{"formula": "reaction Al(Me-amd)(CH3)* → Al(CH3)* + Me-amd* on Ru(10-15)", "case": "Me-amd: N,N'-dimethylacetamidinate", "xc": "harmonic transition-state theory on r2SCAN+rVV10//rev-vdW-DF2", "remark": "the same calculation in rev-vdW-DF2 missed its lab check on barriers; no saddle, as the path falls straight to the products", "200 °C forward rate constant, log10(k/s⁻¹)": 11.8, "300 °C forward rate constant, log10(k/s⁻¹)": 12.0, "400 °C forward rate constant, log10(k/s⁻¹)": 12.1, "log₁₀(k_−1/s⁻¹), reverse step, per site with θ = 1 for each reacting adsorbate, T = 300 °C": 7.1}
{"formula": "the reaction MoO2(CH3)Cl* → MoO2Cl* + CH3* on Mo(111)", "xc": "harmonic transition-state theory on optB88-vdW//rev-vdW-DF2", "remark": "the same calculation in rev-vdW-DF2 missed its lab check on barriers", "200 °C forward rate constant, log10(k/s⁻¹)": 12.7, "300 °C forward rate constant, log10(k/s⁻¹)": 12.7, "400 °C forward rate constant, log10(k/s⁻¹)": 12.8, "log₁₀(k_−1/s⁻¹), reverse step, per site with θ = 1 for each reacting adsorbate, T = 300 °C": 9.4}